compound, symmetry, system, functional, remark, static εr, experiment
MgZn2In2O6, R3m, -, r²SCAN, -, 12.1, -
Mg2Zn4SSe2Te3, Pm, -, r²SCAN, -, 9.3, -
SrO3, Aea2, -, PBEsol, -, 10.0, -
SrCaPb2TeSe3, Pm, -, PBEsol, doubtful, 32.1, -
2H delafossite silver aluminum oxide, -, +3% uniaxial strain along [0001], r²SCAN, -, 10.5, -
In3ScO6, R-3, -, r2SCAN+D3(BJ), -, 13.1, -
zinc-blende aluminium phosphide, F-43m, +3.6% uniaxial strain along [111], PBEsol, -, 10.7, unstrained AlP (F-43m): static permittivity = 9.8 (300 K)
PTaO4, Amm2, -, PBEsol, doubtful, 31.2, -
scheelite lutetium niobate, I41/a, -, PBEsol, -, 23.1, "LuNbO4 (C2/c): static permittivity = 17.4 (ceramic, microwave frequency (GHz))"
NaAlSTe, I212121, -, PBEsol, -, 9.1, -
Zn2BiSbO6, R-3, -, PBEsol+U+D3(BJ), -, 44.8, -
Ga2S2Te, Cc, -, r²SCAN, -, 10.2, -
Zn2Cd2SeTe3, Amm2, -, r²SCAN, doubtful, 10.8, -
Sr2Bi2O7, Imma, -, PBEsol, doubtful, 24.1, -
Lu2TeSeH2, P-6m2, 1 + 1 superlattice, r2SCAN+D4, -, 15.3, -
LiMgSeI, R3m, -, PBEsol, -, 6.1, -